Simulation summary

formula & symmetry & functional & result \\
\hline
As$_{48}$InLa$_3$MgRh$_6$Ru$_9$ & R$\bar{3}$, #148 & r²SCAN & mass density 7.47 g cm⁻³; signed distance to the hull of all other phases (positive above) 38 meV/atom; cohesive energy 4.11 eV/atom; density of states at the Fermi level 0.02 per eV per atom \\
CoNbSi & Pnma, #62 & r²SCAN & mass density 7.56 g cm⁻³; cohesive energy 5.95 eV/atom; density of states at the Fermi level 0.25 per eV per atom \\
Au$_4$MoO$_5$ & I$\bar{4}$, #82 & r2SCAN+U & mass density 8.51 g cm⁻³; signed distance to the hull of all other phases (positive above) 164 meV/atom \\
F$_{12}$LiMg$_4$Rh & P2$_1$2$_1$2, #18 & r²SCAN & mass density 3.66 g cm⁻³; signed distance to the hull of all other phases (positive above) 15 meV/atom; cohesive energy 4.66 eV/atom \\